Simulation summary

magnesium oxide (MgO) [No. 225], Mg-site Zr (Zr<sub>Mg</sub>), S = 1 center, net charge 0, near-D4h geometry / PBEsol on HSE06 geometries (remark: a mean over unlike nuclei or directions) / net spin on all the Mg atoms: 0.30 electrons / net spin on all the O atoms: 0.57 electrons / net spin on all the Zr atoms: 1.12 electrons